Simulation summary

SiBr3CH3 bound to the Si-terminated (210) face of TiSi (unit cell with b < c < a); detailed balance with unit sticking on r2SCAN+rVV10//rev-vdW-DF2 (remark: the same calculation in rev-vdW-DF2 missed its lab check on binding energies); base-10 logarithm of the desorption rate constant in s⁻¹ at 200 °C 9.1; base-10 logarithm of the desorption rate constant in s⁻¹ at 300 °C 10.3; base-10 logarithm of the desorption rate constant in s⁻¹ at 400 °C 11.2